{"compound": "CdIn4As4S", "space_group": "R3m", "system": "valence-band holes", "method": "r²SCAN + SOC", "remark": "The undoped crystal's own electrons and holes change the coefficient by 10 μV/K or more up to 10¹⁸ per cm³ at 300 K, up to 10¹⁹ at 600 K and up to 10²⁰ at 900 K, and the second set's often at heavier doping and lower temperature too. Those values, of which some even have their sign reversed, hang on the gap, and on giving electrons and holes the same relaxation time. r2SCAN usually makes a gap too narrow. HSE06 gives these bands a gap of 0.39 eV", "highest power factor over relaxation time (with a coefficient of at least 100 microvolt per K, 300 K) [×10¹⁰ W/(m K² s)]": 1.9, "highest power factor over relaxation time (with a coefficient of at least 100 microvolt per K, 600 K) [×10¹⁰ W/(m K² s)]": 8.5, "highest power factor over relaxation time (with a coefficient of at least 100 microvolt per K, 900 K) [×10¹⁰ W/(m K² s)]": 18}
{"compound": "orthorhombic Y2TiO5", "space_group": "Pnma", "system": "electron carriers", "method": "HSE06 + SOC", "highest power factor over relaxation time (300 K) [×10¹⁰ W/(m K² s)]": 10, "highest power factor over relaxation time (600 K) [×10¹⁰ W/(m K² s)]": 16, "highest power factor over relaxation time (900 K) [×10¹⁰ W/(m K² s)]": 20}
{"compound": "LiAlB14", "space_group": "Imma", "system": "valence-band holes", "method": "r²SCAN + SOC", "highest power factor over relaxation time (with a coefficient of at least 100 microvolt per K, 300 K) [×10¹⁰ W/(m K² s)]": 11}
{"compound": "ordered Cd0.125Zn0.875Se", "space_group": "F-43m", "system": "valence-band holes", "method": "HSE06 + SOC", "highest power factor over relaxation time (with a coefficient of at least 100 microvolt per K, 300 K) [×10¹⁰ W/(m K² s)]": 7.0}
{"compound": "Ca3Ni7B2", "space_group": "R-3m", "system": "holes", "method": "r²SCAN + SOC", "remark": "The undoped crystal's own electrons and holes change the coefficient by 10 μV/K or more up to 10²¹ per cm³ at 300 K, up to 10²¹ at 600 K and up to 10²¹ at 900 K, and the second set's often at heavier doping and lower temperature too. Those values, of which some even have their sign reversed, hang on the overlap, and on giving electrons and holes the same relaxation time. r2SCAN can close a real gap. HSE06 gives these bands no gap", "highest power factor over relaxation time (300 K) [×10¹⁰ W/(m K² s)]": 0.039}
{"compound": "ordered Cd0.5Zn0.5Te", "space_group": "Cm", "system": "electron carriers", "method": "HSE06 + SOC", "highest power factor over relaxation time (300 K) [×10¹⁰ W/(m K² s)]": 1.3, "highest power factor over relaxation time (600 K) [×10¹⁰ W/(m K² s)]": 3.5, "highest power factor over relaxation time (900 K) [×10¹⁰ W/(m K² s)]": 7.3}
{"compound": "GeRuS", "space_group": "Pmn21", "system": "electrons", "method": "r²SCAN + SOC", "remark": "The undoped crystal's own electrons and holes change the coefficient by 10 μV/K or more up to 10¹⁸ per cm³ at 600 K and up to 10¹⁹ at 900 K, and the second set's often at heavier doping and lower temperature too. Those values hang on the gap, and on giving electrons and holes the same relaxation time. r2SCAN usually makes a gap too narrow. HSE06 gives these bands a gap of 1.34 eV", "highest power factor over relaxation time (300 K) [×10¹⁰ W/(m K² s)]": 13, "highest power factor over relaxation time (600 K) [×10¹⁰ W/(m K² s)]": 38, "highest power factor over relaxation time (900 K) [×10¹⁰ W/(m K² s)]": 61}
{"compound": "LiYCu2P2", "space_group": "P-3m1", "system": "electron carriers", "method": "r²SCAN + SOC", "remark": "The undoped crystal's own electrons and holes change the coefficient by 10 μV/K or more up to 10²⁰ per cm³ at 300 K, up to 10²¹ at 600 K and up to 10²¹ at 900 K, and the second set's often at heavier doping and lower temperature too. Those values hang on the overlap, and on giving electrons and holes the same relaxation time. r2SCAN can close a real gap. HSE06 gives these bands no gap", "highest power factor over relaxation time (300 K) [×10¹⁰ W/(m K² s)]": 1.4, "highest power factor over relaxation time (600 K) [×10¹⁰ W/(m K² s)]": 5.5, "highest power factor over relaxation time (900 K) [×10¹⁰ W/(m K² s)]": 12}
{"compound": "Cd2B2O5", "space_group": "P-1", "system": "electrons", "method": "r²SCAN + SOC", "highest power factor over relaxation time (300 K) [×10¹⁰ W/(m K² s)]": 2.8, "highest power factor over relaxation time (600 K) [×10¹⁰ W/(m K² s)]": 7.6, "highest power factor over relaxation time (900 K) [×10¹⁰ W/(m K² s)]": 14}
{"compound": "ordered GaSb0.75As0.25", "space_group": "I-42m", "system": "electron carriers", "method": "r²SCAN + SOC", "remark": "The undoped crystal's own electrons and holes change the coefficient by 10 μV/K or more up to 10¹⁸ per cm³ at 600 K and up to 10¹⁹ at 900 K, and the second set's often at heavier doping and lower temperature too. Those values hang on the gap, and on giving electrons and holes the same relaxation time. r2SCAN usually makes a gap too narrow. HSE06 gives these bands a gap of 0.73 eV", "highest power factor over relaxation time (300 K) [×10¹⁰ W/(m K² s)]": 5.5, "highest power factor over relaxation time (600 K) [×10¹⁰ W/(m K² s)]": 23, "highest power factor over relaxation time (900 K) [×10¹⁰ W/(m K² s)]": 50}
{"compound": "TlClO3 (thallium(I) chlorate)", "space_group": "R3m", "system": "electron carriers", "method": "HSE06 + SOC", "highest power factor over relaxation time (with a coefficient of at least 100 microvolt per K, 300 K) [×10¹⁰ W/(m K² s)]": 18}
{"compound": "BiMg2O2(AsO4)", "space_group": "Cmcm", "system": "valence-band holes", "method": "r²SCAN + SOC", "highest power factor over relaxation time (300 K) [×10¹⁰ W/(m K² s)]": 17, "highest power factor over relaxation time (600 K) [×10¹⁰ W/(m K² s)]": 26, "highest power factor over relaxation time (900 K) [×10¹⁰ W/(m K² s)]": 29}
{"compound": "C14H8Ag2N8", "space_group": "P-1", "system": "electron carriers", "method": "r²SCAN + SOC", "highest power factor over relaxation time (300 K) [×10¹⁰ W/(m K² s)]": 5.5, "highest power factor over relaxation time (600 K) [×10¹⁰ W/(m K² s)]": 11, "highest power factor over relaxation time (900 K) [×10¹⁰ W/(m K² s)]": 12}
{"compound": "ZnBeTe2", "space_group": "P-4m2", "system": "valence-band holes", "method": "HSE06 + SOC", "highest power factor over relaxation time (with a coefficient of at least 100 microvolt per K, 300 K) [×10¹⁰ W/(m K² s)]": 5.1}
{"compound": "AgAuGa2Te4", "space_group": "I-4", "system": "valence-band holes", "method": "r²SCAN + SOC", "remark": "The undoped crystal's own electrons and holes change the coefficient by 10 μV/K or more up to 10¹⁸ per cm³ at 300 K, up to 10¹⁹ at 600 K and up to 10¹⁹ at 900 K, and the second set's often at heavier doping and lower temperature too. Those values, of which some even have their sign reversed, hang on the gap, and on giving electrons and holes the same relaxation time. r2SCAN usually makes a gap too narrow. HSE06 gives these bands a gap of 0.58 eV", "highest power factor over relaxation time (with a coefficient of at least 100 microvolt per K, 300 K) [×10¹⁰ W/(m K² s)]": 4.2, "highest power factor over relaxation time (with a coefficient of at least 100 microvolt per K, 600 K) [×10¹⁰ W/(m K² s)]": 15, "highest power factor over relaxation time (with a coefficient of at least 100 microvolt per K, 900 K) [×10¹⁰ W/(m K² s)]": 32}
{"compound": "apatite-type Sr5(AsO4)3F", "system": "electron carriers", "method": "r²SCAN + SOC", "highest power factor over relaxation time (300 K) [×10¹⁰ W/(m K² s)]": 2.8, "highest power factor over relaxation time (600 K) [×10¹⁰ W/(m K² s)]": 7.7, "highest power factor over relaxation time (900 K) [×10¹⁰ W/(m K² s)]": 14}